Calculated properties

Compound & Space group & System & Method & Substitutional energy [eV] \\
\hline
Cu-In compound Cu17In2 & #166 & substitutional Ge on the In site, site fraction 1/4 & PET-OMat-S (machine-learned potential) & 0.86 \\